Simulation summary

According to G₀W₀@r2SCAN, cubic NaBa2TcO6 (Fm-3m) has a least direct gap by G0W0 from r2SCAN of 2.74 eV and an excess of the least direct gap over the band gap by G0W0 from r2SCAN of 0.05 eV.